First-principles data

With HSE06, we obtain for the Cᵢ–B_{Si} center in 4H-SiC (4H polytype, charge 0, spin 1/2, on the hexagonal site of Si, about Cs symmetry, nucleus: C with 1 C at 1.52 Å and 3 Si at 1.84 to 1.94 Å, 1.52 Å from the atom with the most spin) an isotropic ¹³C hyperfine coupling constant of -24.3 MHz, a ¹³C anisotropic hyperfine parameter b (A∥ = a + 2b) of -0.95 MHz, a spin-up minus spin-down electron count in the atom's Voronoi cell of 0.009 electrons, a s-projected spin magnetization within the atom's PAW sphere of -0.004 electrons and a p-orbital spin population in the atom's PAW sphere of -0.015 electrons.